Simulation summary

tetragonal Cs2PbCdBr5Cl [No. 123] by DFT (PBE) (remark: doubtful: the cell and its end members may not have kept one structure) → mixing energy relative to Cs2PbCdCl6 and Cs2PbCdBr6 in the P4/mmm structure 12.51 meV per atom